Al$_{6}$Au$_{2}$Co$_{5}$ [P4/mmm, no. 123]
functional: r2SCAN
volume: 13 Å³ per atom

KMo$_{6}$O$_{12}$ [I4/m, no. 87]
functional: HSE06
energy of formation: -1.9 eV per atom

Bi$_{3}$GaMo$_{2}$O$_{12}$ [P$\bar{4}$, no. 81], (001) surface
functional: r2SCAN
surface energy: 0.1 J/m²

Ti2IrO6 [P42/mnm]
functional: PBEsol
volume: 10 Å³ per atom

RbSbF6 [R-3]
functional: r2SCAN
bulk modulus: 18 GPa

Bi$_{2}$HfKTa$_{16}$ [P4mm, no. 99]
functional: r²SCAN+rVV10
mean surface energy of the equilibrium shape: 0.71 J/m²
share of the equilibrium shape on its main form of face: 78 %
flatness of the equilibrium shape: 6.55
elongation of the equilibrium shape: 1
sphericity of the equilibrium shape: 0.54
formation energy of a 5 nm particle: 0.162 eV per atom

IrMg$_{24}$N$_{15}$ [R$\bar{3}$, no. 148], (0001) surface
functional: r2SCAN
surface energy: 1.1 J/m²

BeTe$_{4}$Zn$_{3}$ [I$\bar{4}$2m, no. 121], (110) surface
functional: r²SCAN+rVV10
surface energy: 0.5 J/m²